DFT results

Task: estimate the PBEsol at r2SCAN's lattice result for Si on Zr's site next to interstitial O in monoclinic ZrO2 in P21/c (charge +1, at a 3-fold site of O, C1 symmetry).
Answer: bond length O-O (at the defect) 1.358 Å and mean distance from Si to 2 O neighbours (for the defect's Si) 1.771 Å

Task: estimate the HSE06 on r2SCAN+rVV10 geometries result for Lu-doped monoclinic Hf0.5Zr0.5O2 (P21/c) with Lu on 6.25% of cation sites and charge-compensating vacancies on 1.56% of O sites (on a (001) polar-phase template at 0% epitaxial strain, in its own energetically favored orientation, one Hf15Zr15Lu2O63 quasirandom configuration) (remark: not checked against measurements).
Answer: highest filled level relative to the polar Pca21 film's (aligned at the anions) -0.07 eV and lowest empty level relative to the polar Pca21 film's (aligned at the anions) 0.01 eV